Relaxed structures from a DFT study of Hf at the coincidence interface of Cu(111) with Si-terminated 3C-SiC(111)

They can include metastable forms and reference structures, such as a clean host or a free molecule. Learned potentials proposed many of the starting structures, and made any amorphous part.

A periodic cell (C36Cu90HfSi36), relaxed in r2SCAN with the first 31 atoms held:
163
Lattice="8.8487 2.1895 0 -6.3205 6.5684 0 0 0 24.6907" pbc="T T T"
Si -6.311 6.565 21.035
Si -2.102 2.193 21.056
Si 0.854 2.906 21.062
Si 3.801 3.646 21.059
Si -4.214 4.379 21.062
Si -1.255 5.106 21.078
Si 1.691 5.828 21.056
Si -3.354 7.295 21.056
Si -0.404 8.031 21.062
C 4.23 1.941 21.624
C 2.111 4.128 21.624
C 5.064 4.869 21.624
C 1.278 1.195 21.674
C 7.186 2.686 21.674
C -0.829 3.401 21.689
C -2.945 5.589 21.689
C 0.008 6.327 21.689
C 2.941 7.057 21.674
Cu 1.317 2.078 23.549
Cu -1.25 2.238 23.498
Cu 6.401 2.279 23.549
Cu -0.014 4.308 23.487
Cu -2.566 4.429 23.487
Cu -3.741 6.535 23.498
Cu 1.226 6.544 23.498
Cu -6.311 6.565 23.499
Cu -1.185 6.579 23.487
Cu 3.686 6.581 23.549
Cu 3.895 2.175 23.578
Cu 2.481 4.3 23.578
Cu 5.029 4.463 23.578
Cu 0.023 1.432 0.899
Cu 2.586 1.44 0.904
Cu 5.129 1.439 0.896
Cu -1.248 3.632 0.873
Cu 1.286 3.602 0.897
Cu 3.831 3.629 0.916
Cu 6.352 3.643 0.902
Cu -5.013 5.836 0.896
Cu -2.476 5.837 0.869
Cu 0.048 5.795 0.874
Cu 2.558 5.8 0.906
Cu 5.082 5.847 0.903
Cu 1.318 7.995 0.894
Cu 0.064 2.879 2.948
Cu -1.195 5.071 2.938
Cu -2.444 7.261 2.949
Cu 1.339 0.693 2.959
Cu -2.461 2.884 2.951
Cu 2.598 2.879 2.966
Cu 5.134 2.881 2.963
Cu 7.657 2.878 2.96
Cu -3.718 5.083 2.953
Cu 1.334 5.063 2.958
Cu 3.863 5.075 2.97
Cu 0.085 7.253 2.95
Cu 2.605 7.26 2.958
Cu -1.156 2.138 5.008
Cu 1.365 2.131 5.013
Cu 3.902 2.133 5.005
Cu 6.43 2.132 5.014
Cu -2.425 4.318 5.005
Cu 0.098 4.322 5.01
Cu 2.631 4.317 5.018
Cu 5.159 4.326 5.016
Cu -6.213 6.511 5.015
Cu -3.678 6.517 5.009
Cu -1.151 6.511 5.009
Cu 1.375 6.505 5.016
Cu 3.899 6.517 5.018
Cu 0.141 1.383 7.07
Cu 2.678 1.388 7.065
Cu 5.199 1.39 7.068
Cu -1.132 3.574 7.076
Cu 1.393 3.568 7.069
Cu 3.929 3.57 7.075
Cu 6.463 3.586 7.054
Cu -4.91 5.771 7.064
Cu -2.381 5.755 7.055
Cu 0.141 5.762 7.082
Cu 2.668 5.752 7.077
Cu 5.184 5.763 7.085
Cu 1.404 7.948 7.065
Cu 1.452 0.654 9.124
Cu -2.375 2.844 9.144
Cu 0.144 2.817 9.134
Cu 2.69 2.83 9.144
Cu 5.253 2.845 9.127
Cu 7.754 2.828 9.104
Cu -3.616 5.025 9.121
Cu -1.084 5 9.144
Cu 1.431 4.996 9.137
Cu -2.339 7.181 9.116
Cu 0.173 7.203 9.141
Cu 2.712 7.202 9.1
Cu 3.958 4.994 9.166
Cu -6.123 6.472 11.131
Cu 6.614 2.032 11.226
Cu -1.143 2.071 11.204
Cu 1.359 2.106 11.227
Cu -0.981 6.342 11.246
Cu -3.64 6.436 11.212
Cu 1.521 6.432 11.163
Cu 4.027 6.482 11.178
Cu 0.222 4.217 11.262
Cu -2.304 4.325 11.254
Cu 2.722 4.327 11.312
Cu 5.304 4.361 11.318
Hf 4.039 2.045 11.403
Si -1.285 5.122 13.44
Si 8.811 2.201 13.455
Si 0.836 2.942 13.455
Si 3.761 3.755 13.503
Si -4.215 4.405 13.462
Si 6.722 4.385 13.454
Si 1.672 5.853 13.456
Si -3.46 7.258 13.476
Si -0.408 8.017 13.454
C 4.171 1.969 13.985
C 1.216 1.229 14.133
C 7.136 2.686 14.129
C -0.859 3.418 14.11
C 5.056 4.903 14.148
C -2.959 5.601 14.146
C -0.016 6.328 14.122
C 2.937 7.07 14.116
C 2.074 4.166 14.155
Si 1.238 1.224 16.015
Si 4.193 1.959 15.97
Si 7.151 2.682 16.012
Si -0.855 3.415 16.013
Si 2.09 4.156 16.032
Si 5.05 4.886 16.03
Si -2.961 5.601 16.023
Si -0.009 6.331 16.011
Si 2.941 7.065 16.009
C -0.439 1.712 16.641
C 2.518 2.439 16.619
C 5.459 3.166 16.617
C 3.362 5.366 16.648
C -4.646 6.092 16.639
C -1.696 6.832 16.619
C 1.255 7.548 16.634
C -2.533 3.905 16.655
C 0.404 4.632 16.651
Si -0.427 1.707 18.528
Si 2.53 2.433 18.526
Si 5.47 3.164 18.526
Si -2.53 3.9 18.545
Si 0.415 4.624 18.542
Si 3.367 5.358 18.538
Si -4.638 6.086 18.527
Si -1.686 6.823 18.53
Si 1.262 7.544 18.525
C -0.002 0.003 19.146
C 3.79 3.652 19.145
C 5.905 1.465 19.153
C -2.107 2.192 19.152
C 0.841 2.915 19.153
C -4.219 4.388 19.16
C -1.266 5.118 19.17
C 1.679 5.845 19.156
C -3.373 7.296 19.15

A periodic cell (C36Cu90HfSi36), relaxed in r2SCAN with the first 31 atoms held:
163
Lattice="8.8487 2.1895 0 -6.3205 6.5684 0 0 0 24.6907" pbc="T T T"
Si -6.311 6.565 21.035
Si -2.102 2.193 21.056
Si 0.854 2.906 21.062
Si 3.801 3.646 21.059
Si -4.214 4.379 21.062
Si -1.255 5.106 21.078
Si 1.691 5.828 21.056
Si -3.354 7.295 21.056
Si -0.404 8.031 21.062
C 4.23 1.941 21.624
C 2.111 4.128 21.624
C 5.064 4.869 21.624
C 1.278 1.195 21.674
C 7.186 2.686 21.674
C -0.829 3.401 21.689
C -2.945 5.589 21.689
C 0.008 6.327 21.689
C 2.941 7.057 21.674
Cu 1.317 2.078 23.549
Cu -1.25 2.238 23.498
Cu 6.401 2.279 23.549
Cu -0.014 4.308 23.487
Cu -2.566 4.429 23.487
Cu -3.741 6.535 23.498
Cu 1.226 6.544 23.498
Cu -6.311 6.565 23.499
Cu -1.185 6.579 23.487
Cu 3.686 6.581 23.549
Cu 3.895 2.175 23.578
Cu 2.481 4.3 23.578
Cu 5.029 4.463 23.578
Cu 0 1.379 0.897
Cu 2.564 1.384 0.903
Cu 5.105 1.387 0.896
Cu 1.265 3.545 0.896
Cu -1.27 3.581 0.875
Cu 3.809 3.573 0.911
Cu 6.326 3.591 0.911
Cu 0.027 5.742 0.869
Cu 2.54 5.748 0.908
Cu -5.035 5.781 0.898
Cu -2.496 5.782 0.876
Cu 5.06 5.794 0.906
Cu 1.295 7.942 0.894
Cu -1.234 4.968 2.946
Cu 0.037 7.149 2.948
Cu 1.296 0.588 2.958
Cu -2.502 2.786 2.96
Cu 0.018 2.771 2.952
Cu 2.555 2.772 2.964
Cu 5.088 2.776 2.97
Cu 7.613 2.773 2.961
Cu -3.762 4.98 2.957
Cu 1.288 4.956 2.951
Cu 3.821 4.965 2.961
Cu -2.487 7.156 2.954
Cu 2.558 7.155 2.958
Cu -1.229 1.979 5.02
Cu 1.303 1.974 5.01
Cu 3.835 1.976 5.019
Cu 6.359 1.976 5.017
Cu -2.49 4.179 5.019
Cu 0.036 4.159 5.013
Cu 2.565 4.162 5.009
Cu 5.098 4.174 5.017
Cu 1.302 6.349 5.007
Cu 3.831 6.35 5.002
Cu -3.741 6.362 5.017
Cu -1.216 6.356 5.021
Cu 2.57 8.546 5.01
Cu -4.998 5.546 7.034
Cu 0.051 1.177 7.064
Cu 2.586 1.183 7.08
Cu -1.225 3.372 7.08
Cu 1.312 3.352 7.07
Cu 3.844 3.374 7.07
Cu 6.366 3.374 7.079
Cu 0.053 5.543 7.076
Cu 2.571 5.544 7.062
Cu -2.466 5.572 7.105
Cu 5.101 5.567 7.077
Cu 1.315 7.745 7.053
Cu -1.211 7.752 7.09
Cu 1.333 0.341 9.083
Cu 0.04 2.56 9.144
Cu 5.114 2.588 9.145
Cu 7.638 2.574 9.111
Cu 1.327 4.715 9.139
Cu -3.711 4.771 9.137
Cu 3.845 4.775 9.137
Cu 6.348 4.776 9.143
Cu 0.076 6.929 9.111
Cu 2.594 6.936 9.081
Cu 2.602 2.572 9.158
Cu -1.195 4.751 9.167
Cu -2.46 6.975 9.195
Cu 1.376 6.101 11.145
Cu 2.499 8.264 11.137
Cu 6.36 1.732 11.153
Cu -1.342 1.767 11.191
Cu -1.135 6.121 11.231
Cu 3.915 6.221 11.188
Cu -2.418 3.932 11.295
Cu 0.072 3.962 11.286
Cu 2.655 4.011 11.291
Cu 5.073 3.98 11.261
Cu -3.612 6.058 11.28
Hf 1.308 1.64 11.393
Cu 3.947 1.771 11.372
Si -0.027 0.063 13.431
Si -2.096 2.263 13.444
Si -4.2 4.445 13.442
Si 2.992 0.782 13.48
Si 5.901 1.515 13.456
Si 0.807 3.128 13.527
Si 3.79 3.7 13.469
Si -1.267 5.175 13.454
Si 1.711 5.93 13.459
C 1.261 1.337 13.988
C 4.229 2.006 14.142
C 7.159 2.742 14.112
C 5.061 4.925 14.111
C -2.947 5.656 14.133
C 0.01 6.385 14.119
C 2.971 7.142 14.115
C -0.878 3.494 14.171
C 2.13 4.245 14.161
Si 1.267 1.287 15.967
Si 4.227 1.992 16.027
Si 7.164 2.723 16
Si -0.852 3.468 16.038
Si 2.121 4.204 16.037
Si 5.062 4.914 16.015
Si -2.943 5.646 16.02
Si 0.008 6.371 16.013
Si 2.959 7.112 16.003
C -0.414 1.75 16.613
C 2.532 2.481 16.622
C 5.487 3.21 16.642
C 3.384 5.413 16.649
C -4.633 6.151 16.61
C -1.675 6.854 16.648
C 1.272 7.589 16.63
C -2.534 3.944 16.657
C 0.427 4.67 16.655
Si -0.411 1.729 18.518
Si 2.534 2.456 18.529
Si 5.487 3.191 18.535
Si -2.527 3.923 18.546
Si 0.428 4.648 18.545
Si 3.379 5.384 18.538
Si -4.629 6.118 18.517
Si -1.673 6.837 18.542
Si 1.271 7.568 18.523
C 0.007 0.024 19.141
C 3.798 3.673 19.143
C 2.957 0.749 19.151
C 5.915 1.484 19.156
C -2.091 2.215 19.151
C 0.848 2.935 19.154
C -4.213 4.416 19.157
C -1.257 5.131 19.175
C 1.689 5.867 19.157

A periodic cell (C36Cu90HfSi36), relaxed in r2SCAN with the first 31 atoms held:
163
Lattice="8.8487 2.1895 0 -6.3205 6.5684 0 0 0 24.6907" pbc="T T T"
Si -6.311 6.565 21.035
Si -2.102 2.193 21.056
Si 0.854 2.906 21.062
Si 3.801 3.646 21.059
Si -4.214 4.379 21.062
Si -1.255 5.106 21.078
Si 1.691 5.828 21.056
Si -3.354 7.295 21.056
Si -0.404 8.031 21.062
C 4.23 1.941 21.624
C 2.111 4.128 21.624
C 5.064 4.869 21.624
C 1.278 1.195 21.674
C 7.186 2.686 21.674
C -0.829 3.401 21.689
C -2.945 5.589 21.689
C 0.008 6.327 21.689
C 2.941 7.057 21.674
Cu 1.317 2.078 23.549
Cu -1.25 2.238 23.498
Cu 6.401 2.279 23.549
Cu -0.014 4.308 23.487
Cu -2.566 4.429 23.487
Cu -3.741 6.535 23.498
Cu 1.226 6.544 23.498
Cu -6.311 6.565 23.499
Cu -1.185 6.579 23.487
Cu 3.686 6.581 23.549
Cu 3.895 2.175 23.578
Cu 2.481 4.3 23.578
Cu 5.029 4.463 23.578
Cu -0.075 1.387 0.889
Cu 2.492 1.39 0.909
Cu 5.033 1.389 0.901
Cu -1.342 3.586 0.873
Cu 1.195 3.554 0.893
Cu 3.737 3.585 0.917
Cu 6.252 3.599 0.909
Cu -0.043 5.748 0.867
Cu -5.107 5.789 0.902
Cu -2.567 5.79 0.876
Cu 2.468 5.755 0.9
Cu 4.985 5.802 0.905
Cu 1.22 7.949 0.897
Cu -0.119 2.785 2.946
Cu -1.374 4.98 2.941
Cu 1.152 4.97 2.949
Cu -0.104 7.159 2.947
Cu 1.148 0.607 2.958
Cu -2.645 2.8 2.96
Cu 2.417 2.788 2.969
Cu 4.948 2.792 2.966
Cu 7.471 2.788 2.955
Cu -3.899 4.997 2.96
Cu 3.679 4.987 2.972
Cu -2.63 7.172 2.961
Cu 2.419 7.166 2.951
Cu -1.436 1.999 5.007
Cu 1.099 2 5.019
Cu 3.632 2.004 5.026
Cu 6.153 1.994 5.006
Cu -2.696 4.195 5.019
Cu -0.166 4.178 5.003
Cu 2.361 4.189 5.018
Cu 4.881 4.195 5.019
Cu -3.961 6.395 5.017
Cu -1.427 6.374 5.013
Cu 1.097 6.367 5.005
Cu 3.627 6.389 5.015
Cu 2.361 8.558 5.002
Cu -0.223 1.192 7.037
Cu 2.316 1.226 7.103
Cu 4.841 1.203 7.077
Cu -1.487 3.392 7.067
Cu 1.047 3.392 7.082
Cu 3.566 3.407 7.096
Cu 6.091 3.399 7.053
Cu -5.279 5.601 7.072
Cu -2.759 5.603 7.072
Cu -0.223 5.564 7.061
Cu 2.307 5.589 7.07
Cu 4.826 5.599 7.082
Cu 1.037 7.76 7.051
Cu 1.009 0.438 9.127
Cu -0.278 2.557 9.099
Cu 4.783 2.6 9.122
Cu 7.295 2.582 9.075
Cu -4.09 4.828 9.14
Cu -1.574 4.79 9.124
Cu 6.027 4.802 9.121
Cu -0.268 6.934 9.116
Cu 2.256 7.001 9.117
Cu 2.252 2.632 9.207
Cu 0.99 4.774 9.153
Cu 3.508 4.822 9.158
Cu -2.787 6.998 9.168
Cu 5.982 1.723 11.13
Cu 7.12 3.9 11.146
Cu 2.229 8.465 11.139
Cu 4.669 3.949 11.2
Cu -3.041 3.982 11.212
Cu 1 6.225 11.203
Cu 0.999 1.754 11.311
Cu 3.476 1.796 11.284
Cu -4.096 6.196 11.271
Cu -1.62 6.189 11.254
Cu 3.42 6.247 11.264
Hf -0.432 3.896 11.384
Cu 2.254 4.02 11.4
Si 0.056 0.049 13.444
Si -2.047 2.258 13.42
Si -4.155 4.431 13.436
Si 2.991 0.77 13.459
Si 5.965 1.528 13.455
Si 0.977 2.945 13.518
Si 3.867 3.693 13.463
Si -1.248 5.286 13.515
Si 1.729 5.872 13.464
C -0.759 3.511 14.004
C 1.319 1.246 14.146
C 4.268 1.988 14.119
C 7.227 2.751 14.105
C 5.127 4.922 14.108
C 3 7.097 14.103
C 2.195 4.186 14.155
C -2.93 5.656 14.16
C 0.068 6.413 14.162
Si 1.309 1.25 16.027
Si 4.258 1.981 16.016
Si 7.208 2.724 15.998
Si -0.786 3.467 15.977
Si 2.168 4.173 16.036
Si 5.106 4.903 16.003
Si -2.917 5.642 16.034
Si 0.052 6.382 16.034
Si 2.994 7.091 16.006
C -0.382 1.759 16.612
C 2.572 2.463 16.648
C 5.522 3.199 16.632
C -2.475 3.931 16.621
C 0.47 4.664 16.633
C 3.424 5.393 16.642
C -4.602 6.116 16.65
C 1.315 7.593 16.641
C -1.643 6.848 16.653
Si -0.395 1.733 18.518
Si 2.56 2.45 18.539
Si 5.507 3.184 18.53
Si -2.495 3.914 18.532
Si 0.45 4.64 18.537
Si 3.403 5.374 18.535
Si -4.609 6.101 18.534
Si -1.654 6.834 18.544
Si 1.295 7.568 18.528
C 0.025 0.026 19.145
C -2.075 2.21 19.15
C 3.82 3.667 19.148
C 2.975 0.74 19.157
C 5.933 1.48 19.157
C 0.868 2.932 19.154
C -4.186 4.401 19.155
C -1.236 5.126 19.169
C 1.709 5.862 19.15

A periodic cell (C36Cu90HfSi36), relaxed in r2SCAN with the first 31 atoms held:
163
Lattice="8.8487 2.1895 0 -6.3205 6.5684 0 0 0 24.6907" pbc="T T T"
Si -6.311 6.565 21.035
Si -2.102 2.193 21.056
Si 0.854 2.906 21.062
Si 3.801 3.646 21.059
Si -4.214 4.379 21.062
Si -1.255 5.106 21.078
Si 1.691 5.828 21.056
Si -3.354 7.295 21.056
Si -0.404 8.031 21.062
C 4.23 1.941 21.624
C 2.111 4.128 21.624
C 5.064 4.869 21.624
C 1.278 1.195 21.674
C 7.186 2.686 21.674
C -0.829 3.401 21.689
C -2.945 5.589 21.689
C 0.008 6.327 21.689
C 2.941 7.057 21.674
Cu 1.317 2.078 23.549
Cu -1.25 2.238 23.498
Cu 6.401 2.279 23.549
Cu -0.014 4.308 23.487
Cu -2.566 4.429 23.487
Cu -3.741 6.535 23.498
Cu 1.226 6.544 23.498
Cu -6.311 6.565 23.499
Cu -1.185 6.579 23.487
Cu 3.686 6.581 23.549
Cu 3.895 2.175 23.578
Cu 2.481 4.3 23.578
Cu 5.029 4.463 23.578
Cu -0.117 1.432 0.893
Cu 2.452 1.438 0.909
Cu 4.994 1.434 0.905
Cu -1.383 3.63 0.87
Cu 1.152 3.601 0.887
Cu 3.697 3.627 0.919
Cu 6.211 3.64 0.91
Cu -5.149 5.833 0.899
Cu -2.609 5.833 0.877
Cu -0.086 5.795 0.872
Cu 2.424 5.806 0.902
Cu 4.944 5.849 0.902
Cu 1.179 7.994 0.9
Cu -0.202 2.876 2.948
Cu -1.458 5.066 2.942
Cu 1.068 5.06 2.949
Cu 1.069 0.691 2.956
Cu -2.727 2.889 2.955
Cu 2.329 2.88 2.959
Cu 4.867 2.88 2.972
Cu 7.389 2.875 2.959
Cu -3.986 5.082 2.961
Cu 3.597 5.076 2.969
Cu -0.185 7.246 2.956
Cu -2.711 7.259 2.958
Cu 2.337 7.259 2.963
Cu -1.559 2.132 5.008
Cu 0.973 2.126 5.011
Cu 3.498 2.142 5.005
Cu 6.035 2.123 5.013
Cu 8.559 2.13 5.02
Cu -2.825 4.326 5.021
Cu -0.295 4.314 5.011
Cu 2.237 4.322 5.013
Cu 4.767 4.328 5.018
Cu -4.077 6.518 5.021
Cu -1.551 6.503 5.016
Cu 0.977 6.497 5.011
Cu 3.501 6.519 5.023
Cu 4.661 1.391 7.042
Cu -0.39 1.379 7.064
Cu 2.15 1.394 7.081
Cu -1.659 3.57 7.072
Cu 0.881 3.56 7.063
Cu 3.405 3.587 7.081
Cu 5.936 3.568 7.059
Cu -0.382 5.745 7.075
Cu -5.438 5.772 7.082
Cu -2.913 5.763 7.099
Cu 2.142 5.759 7.083
Cu 4.659 5.773 7.086
Cu 0.883 7.934 7.061
Cu 0.801 0.665 9.125
Cu -0.489 2.811 9.111
Cu 4.577 2.832 9.113
Cu 7.108 2.794 9.108
Cu 0.789 4.976 9.149
Cu 5.819 5.004 9.111
Cu -3.011 7.217 9.147
Cu -0.516 7.2 9.08
Cu 2.069 2.843 9.153
Cu -4.28 5.034 9.162
Cu -1.742 4.998 9.166
Cu 3.294 5.034 9.18
Cu 2.053 7.193 9.154
Cu -1.867 2.037 11.132
Cu 5.702 2.126 11.168
Cu 8.339 2.147 11.168
Cu 0.707 2.154 11.188
Cu -3.17 4.191 11.21
Cu 4.442 4.225 11.221
Cu -2.022 6.396 11.248
Cu 3.223 2.03 11.267
Cu -0.665 4.168 11.266
Cu -4.424 6.478 11.263
Cu 3.246 6.457 11.34
Cu 1.988 4.216 11.408
Hf 0.546 6.464 11.385
Si -1.163 5.122 13.437
Si -3.28 7.295 13.432
Si 5.995 1.535 13.464
Si -2.007 2.207 13.455
Si 0.93 2.928 13.463
Si 3.89 3.615 13.47
Si -4.091 4.373 13.453
Si 1.913 5.791 13.549
Si -6.229 6.549 13.453
C 0.156 6.345 14.001
C 1.351 1.214 14.105
C 4.305 1.927 14.134
C 7.269 2.703 14.136
C -0.749 3.427 14.122
C 5.149 4.855 14.121
C -2.838 5.603 14.113
C 2.222 4.091 14.17
C 3.096 7.064 14.163
Si 1.337 1.217 16.007
Si 4.289 1.942 16.02
Si 7.243 2.691 16.014
Si -0.771 3.413 16.012
Si 2.191 4.12 16.047
Si 5.129 4.861 16.016
Si -2.866 5.596 16.006
Si 0.099 6.334 15.976
Si 3.048 7.056 16.035
C -0.346 1.712 16.639
C 5.55 3.16 16.642
C -2.459 3.894 16.64
C 0.494 4.632 16.626
C -4.55 6.089 16.642
C -1.592 6.805 16.619
C 1.345 7.546 16.62
C 2.601 2.418 16.653
C 3.445 5.349 16.653
Si -0.374 1.706 18.527
Si 2.577 2.425 18.541
Si 5.525 3.163 18.535
Si -2.485 3.893 18.538
Si 0.466 4.624 18.535
Si 3.418 5.349 18.542
Si -4.583 6.083 18.53
Si -1.627 6.807 18.531
Si 1.31 7.54 18.521
C -6.277 6.568 19.141
C -2.06 2.19 19.154
C 0.884 2.915 19.154
C 3.835 3.645 19.151
C -4.175 4.383 19.158
C -1.221 5.106 19.168
C 1.723 5.842 19.152
C -3.321 7.288 19.154
C -0.37 8.027 19.153

A periodic cell (C36Cu90HfSi36), relaxed in r2SCAN with the first 31 atoms held:
163
Lattice="8.8487 2.1895 0 -6.3205 6.5684 0 0 0 24.6907" pbc="T T T"
Si -6.311 6.565 21.035
Si -2.102 2.193 21.056
Si 0.854 2.906 21.062
Si 3.801 3.646 21.059
Si -4.214 4.379 21.062
Si -1.255 5.106 21.078
Si 1.691 5.828 21.056
Si -3.354 7.295 21.056
Si -0.404 8.031 21.062
C 4.23 1.941 21.624
C 2.111 4.128 21.624
C 5.064 4.869 21.624
C 1.278 1.195 21.674
C 7.186 2.686 21.674
C -0.829 3.401 21.689
C -2.945 5.589 21.689
C 0.008 6.327 21.689
C 2.941 7.057 21.674
Cu 1.317 2.078 23.549
Cu -1.25 2.238 23.498
Cu 6.401 2.279 23.549
Cu -0.014 4.308 23.487
Cu -2.566 4.429 23.487
Cu -3.741 6.535 23.498
Cu 1.226 6.544 23.498
Cu -6.311 6.565 23.499
Cu -1.185 6.579 23.487
Cu 3.686 6.581 23.549
Cu 3.895 2.175 23.578
Cu 2.481 4.3 23.578
Cu 5.029 4.463 23.578
Cu -0.007 1.425 0.894
Cu 2.556 1.432 0.902
Cu 5.098 1.431 0.896
Cu -1.276 3.625 0.868
Cu 1.256 3.592 0.895
Cu 3.801 3.623 0.913
Cu 6.318 3.636 0.905
Cu -5.043 5.829 0.897
Cu -2.505 5.83 0.868
Cu 0.019 5.788 0.87
Cu 2.529 5.793 0.901
Cu 5.049 5.839 0.895
Cu 1.287 7.987 0.893
Cu -2.516 2.876 2.944
Cu 0.005 2.862 2.947
Cu 1.274 5.047 2.948
Cu -3.776 5.063 2.943
Cu -1.253 5.06 2.93
Cu -2.505 7.247 2.949
Cu 0.023 7.238 2.947
Cu 1.279 0.679 2.956
Cu 2.54 2.863 2.962
Cu 5.073 2.865 2.962
Cu 7.596 2.864 2.953
Cu 3.803 5.061 2.962
Cu 2.543 7.246 2.953
Cu -1.247 2.115 5.006
Cu 1.28 2.11 5.009
Cu 3.811 2.11 5.01
Cu 6.338 2.111 5.007
Cu -2.511 4.304 5.003
Cu 0.007 4.3 4.997
Cu 2.542 4.294 5.007
Cu 5.079 4.309 4.995
Cu -3.77 6.482 4.996
Cu -1.247 6.492 5.009
Cu 1.279 6.48 5.005
Cu 3.805 6.489 5.007
Cu 2.546 8.678 5.005
Cu 6.349 3.559 7.049
Cu -5.038 5.724 7.049
Cu 1.284 7.916 7.041
Cu 2.555 1.337 7.064
Cu 0.026 1.352 7.059
Cu 5.076 1.366 7.074
Cu -1.255 3.546 7.072
Cu 1.27 3.538 7.07
Cu 3.828 3.553 7.063
Cu -2.504 5.729 7.073
Cu 0.005 5.731 7.06
Cu 2.537 5.714 7.063
Cu 5.074 5.748 7.06
Cu 1.258 0.538 9.115
Cu -0.072 2.735 9.142
Cu -2.568 2.813 9.133
Cu 5.164 2.809 9.133
Cu 7.605 2.77 9.09
Cu -3.754 5.023 9.137
Cu 1.222 5.003 9.134
Cu 3.81 5.07 9.134
Cu 0.039 7.16 9.114
Cu 2.533 7.152 9.096
Cu -1.242 4.934 9.161
Cu -2.407 7.123 9.153
Hf 2.569 2.784 9.353
Cu 2.489 8.599 11.127
Cu 6.304 1.936 11.173
Cu -1.409 1.993 11.175
Cu -0.009 4.161 11.245
Cu 4.968 4.182 11.248
Cu -1.208 6.334 11.25
Cu 1.339 6.376 11.173
Cu -3.772 6.502 11.188
Cu 3.849 6.465 11.206
Cu -2.546 4.228 11.285
Cu 1.118 1.954 11.397
Cu 3.867 1.985 11.573
Cu 2.47 4.244 11.581
Si -0.001 0.034 13.441
Si -2.094 2.206 13.436
Si -4.188 4.403 13.44
Si -1.252 5.132 13.427
Si -0.408 8.024 13.445
Si 2.931 0.732 13.488
Si 0.837 2.981 13.509
Si 3.829 3.675 13.525
Si 1.713 5.894 13.46
C 1.261 1.256 14.117
C 4.219 1.953 14.11
C 7.162 2.692 14.109
C -0.848 3.436 14.127
C 2.128 4.175 14.122
C 5.081 4.894 14.127
C -2.933 5.613 14.123
C 0.015 6.335 14.12
C 2.978 7.096 14.117
Si 1.268 1.24 16.016
Si 4.221 1.957 16.023
Si 7.169 2.688 15.999
Si -0.838 3.425 16.018
Si 2.122 4.16 16.029
Si 5.071 4.883 16.022
Si -2.938 5.612 16.015
Si 0.013 6.338 16.009
Si 2.966 7.079 16.004
C -0.418 1.718 16.632
C 2.537 2.45 16.637
C 5.487 3.175 16.635
C -2.519 3.911 16.648
C 0.431 4.635 16.642
C 3.385 5.375 16.639
C -4.623 6.104 16.634
C -1.672 6.824 16.641
C 1.277 7.556 16.63
Si -0.414 1.71 18.525
Si 2.539 2.44 18.537
Si 5.487 3.17 18.533
Si -2.521 3.903 18.543
Si 0.431 4.627 18.54
Si 3.38 5.362 18.535
Si -4.625 6.092 18.526
Si -1.671 6.82 18.54
Si 1.274 7.549 18.522
C 0.009 0.006 19.144
C 3.802 3.657 19.146
C 5.917 1.467 19.155
C -2.093 2.198 19.153
C 0.849 2.918 19.155
C -4.209 4.393 19.157
C -1.254 5.115 19.171
C 1.691 5.849 19.153
C -3.361 7.3 19.153
